First-principles data

tetragonal Ag3Al5 (space group P4mm) by HISS → electronic DOS in a window of about ±0.2 eV centered on the Fermi energy 0.233 states/eV per atom
Hf4SeS (space group P-6m2) by SOGGA → electronic DOS in a window of about ±0.2 eV centered on the Fermi energy 0.454 states/eV per atom